DFT results

r2SCAN meta-GGA run on amorphous Er0.5Mg0.5O0.91N0.23 on monolayer WSe2 (remark: a learned potential made the glass; this method failed its lab check) finished: density of the dielectric = 6.440 g/cm3, ion-clamped dielectric constant of the insulator = 3.927
r2SCAN meta-GGA run on a-Tm0.7La0.3O1.29N0.14/GaN interface (remark: a learned potential made the glass) finished: density of the dielectric = 7.874 g/cm3, ion-clamped dielectric constant of the insulator = 4.127
r2SCAN meta-GGA run on a-Si0.8Ti0.2O1.22N0.52/4H-SiC interface (remark: a learned potential made the glass) finished: density of the dielectric = 2.506 g/cm3, ion-clamped dielectric constant of the insulator = 2.994
r2SCAN meta-GGA run on amorphous Mg0.8Ta0.2O1.3 on GaN (remark: a learned potential made the glass) finished: density of the dielectric = 4.536 g/cm3, ion-clamped dielectric constant of the insulator = 3.135
r2SCAN meta-GGA run on amorphous Hf0.9Sc0.1O1.95 on InSb (remark: a learned potential made the glass; this method failed its lab check) finished: density of the dielectric = 8.464 g/cm3, ion-clamped dielectric constant of the insulator = 4.087
r2SCAN meta-GGA run on a-Sm0.6Ta0.4O1.9/InP interface (remark: a learned potential made the glass; this method failed its lab check) finished: density of the dielectric = 7.444 g/cm3, ion-clamped dielectric constant of the insulator = 3.961
r2SCAN meta-GGA run on amorphous Hf0.8B0.2O1.16N0.5 on GaN (remark: a learned potential made the glass) finished: density of the dielectric = 8.394 g/cm3, ion-clamped dielectric constant of the insulator = 4.642
r2SCAN meta-GGA run on a-Mg0.7Sc0.3O1.15/GaN interface (remark: a learned potential made the glass) finished: density of the dielectric = 3.198 g/cm3, ion-clamped dielectric constant of the insulator = 3.325